formula  space group  theory  result
MgMn₄Sn₆  I-42m, no. 121  r²SCAN  sizes of spin moments (with spin-orbit coupling, Mn) 3.17 μB
CaCu₃O(PO₄)₃  P2₁/m, no. 11  r²SCAN  electrons per atom (filled shells, Cu 3d) 9.0; band centre from the valence band top (filled shells, Cu 3d) -3.05 eV; electrons per atom (filled shells, P 3p) 1.0; band centre from the valence band top (filled shells, P 3p) -5.44 eV; electrons per atom (filled shells, O 2p) 5.0; band centre from the valence band top (filled shells, O 2p) -3.32 eV
C₁₀H₈Cl₂I₂N₂Pt  C2/c, no. 15  r²SCAN+rVV10  quadrupole coupling size (I) 1923 MHz; highest NQR line (I) 576 MHz; field gradient Vzz (Cl) 20.5 ×10²¹ V/m²; field gradient's asymmetry (Cl) 0.08; quadrupole coupling size (Cl) 40.5 MHz; highest NQR line (Cl) 20.3 MHz
K₃HS₂O₈  C2/c, no. 15  r²SCAN  nearest neighbours (H–O) 1.21 Å; nearest neighbours (S–O) 1.46 Å; nearest neighbours (K–O) 2.70 Å
LiAgPdF5  C2/c  r²SCAN  formation energy -1.84 eV/atom
PtAgB  R-3m  r²SCAN  shear modulus 42.6 GPa; Young's modulus 114 GPa; Poisson ratio 0.34; density 12.6 g/cm³; hydrostatic bulk modulus 118 GPa; universal anisotropy index 1.6
Ca₃ZnAl₃Ge₂  P-62m, no. 189  r²SCAN  field gradient Vzz (Ca) 1.27 ×10²¹ V/m²; field gradient's asymmetry (Ca) 0.35; quadrupole coupling size (Ca) 1.25 MHz; highest NQR line (Ca) 0.264 MHz; field gradient Vzz (Al) -0.43 ×10²¹ V/m²; field gradient's asymmetry (Al) 0.63
SrPd₄Pt  Cmmm, no. 65  r²SCAN  electrons per atom (filled shells, Pd 4d) 9.4; band centre from the Fermi level (filled shells, Pd 4d) -2.54 eV; electrons per atom (filled shells, Pt 5d) 9.1; band centre from the Fermi level (filled shells, Pt 5d) -2.86 eV